Calculated properties

Cu2Se5Sr2Zr (space group No. 12)
functional: HLE16
mean electron mass: 0.71 electron masses

Cs2ThBr2Cl3I (space group Fmm2)
functional: DFT-PBEsol
remark: doubtful: two programs disagree under PBEsol
mean electron mass: 2.08 electron masses

La3ScS6 (space group P3m1)
functional: DFT-HSE06
remark: doubtful
mean electron mass: 1.26 electron masses

GeP3SbSiZn2 (space group No. 1)
functional: TASK
mean electron mass: 0.38 electron masses

Al3F4GaS4 (space group No. 156)
functional: r²SCAN+D3(BJ)
mean electron mass: 0.37 electron masses

Ag2B2SSe3 (space group No. 5)
functional: r²SCAN+D3(BJ)-ATM
mean electron mass: 0.30 electron masses

Al2Na2S3Te (space group No. 5)
functional: vdW-DF3-opt2
mean electron mass: 0.26 electron masses

Zn5SSe4 (space group I-4)
functional: PBEsol+D3(BJ)
mean electron mass: 0.10 electron masses

Ca6TiO8 (space group Fm-3m)
functional: SCAN
mean electron mass: 1.53 electron masses

CsLi2Sb (space group No. 59)
functional: DFT (LDA)
mean electron mass: 0.22 electron masses

Hf2GePtS8 (space group C2/m)
functional: GLLB-SC
mean electron mass: 0.41 electron masses

HfS6SnZr (space group No. 8)
functional: r²SCAN+rVV10+SOC
mean electron mass: 0.58 electron masses